Pb3SbZr5(11-22) in P6_3/mcm, outermost layer Pb, subsurface 2 Zr / r2SCAN / specific surface energy: 1.14 J m⁻²
Cr2FeSe4(001) in C2/m, outermost layer Se, subsurface Cr / r2SCAN / specific surface energy: 0.40 J m⁻²
CuS7SnY3(11-20) in P6_3, outermost layer half a layer of Cu2Sn2S2, subsurface YS2 / r2SCAN / specific surface energy: 0.83 J m⁻²
Ba2O9V3(100) in P2_1, outermost layer O (out of 3 O), subsurface 2 O (out of 3 O) and V / r2SCAN / specific surface energy: 0.67 J m⁻²
Al2BaSi2(103) in I4/mmm, outermost layer Al, subsurface Si / r2SCAN / specific surface energy: 0.61 J m⁻²
MnInGaF6 in P312, (2-1-14) surface, ending in 2 F (out of MnInGaF4) over F, MnInGaF2 (out of MnInGaF4) and F / r2SCAN+U / specific surface energy: 0.24 J m⁻²
As3H5O10(010) in P-1, outermost layer H, subsurface O and H / r2SCAN+rVV10 / specific surface energy: 0.31 J m⁻²
Ba4Fe3Se10(001) in P2_1/c, outermost layer Se, subsurface Ba / r2SCAN+rVV10 / specific surface energy: 0.58 J m⁻²
MoPZr(10-10) in P-62m, outermost layer Zr, subsurface P / r2SCAN / specific surface energy: 2.33 J m⁻²
orthorhombic O12Sc2W3(010), outermost layer 4 O, subsurface W and 2 W / r2SCAN / specific surface energy: 0.65 J m⁻²
CuInSSe(010) in Cc, outermost layer Se, subsurface In / r2SCAN / specific surface energy: 0.45 J m⁻²
K2ZrSi3O9·H2O in P212121, (001) surface, ending in H over H, O, half a plane of O, Si, half a plane of O, KO and KO / r2SCAN / specific surface energy: 0.74 J m⁻²